LaRu2Ga2B [P4/mmm, tetragonal], neutral Ga antisite on the B site (Ga_{B}), 24 atoms per supercell, pure elements as reference by HSE (remark: doubtful: it includes the strain energy of another functional's geometry) => energy of formation 1.63 eV
hexagonal Mg3BN3, Ru-on-Mg substitution (Ru_{Mg}) (4-fold site), 1-in-18 replacement by r²SCAN (remark: doubtful: the run may have ended in a false, metastable or unconverged electronic or spin state) => theoretical largest gap near E_F 0.777 eV, theoretical ε(lowest unoccupied) − ε(highest occupied) 0.000 eV
NaSrBO3 [C2/m, monoclinic] by SevenNet-l3i5 (machine-learned potential) => formation energy from the elements -2.54 eV/atom
Hf2AlC MAX phase(11-20) surface, film thickness 8.1 Å by r²SCAN => theoretical bandgap energy 0.00 eV